| Formula | System | Theory | Remark | Mean Bader charge before the modification (surface Ti bonded to 1 O of the added atoms) [e] | Mean Bader charge after the modification (surface Ti bonded to 1 O of the added atoms) [e] | Mean length of the intact back bonds to Si, Ti before the modification (surface Ti bonded to 1 O of the added atoms) [Å] | Mean length of the intact back bonds to Si, Ti after the modification (surface Ti bonded to 1 O of the added atoms) [Å] |
|---|---|---|---|---|---|---|---|
| rearranged form of bare C54-TiSi2(001), after adsorbing 7.7 O per nm² | 1.57 nm² cell | r²SCAN+rVV10 | a rebuilt layer, which a real surface needn't reach | 1.25 | 1.39 | 2.653 | 2.692 |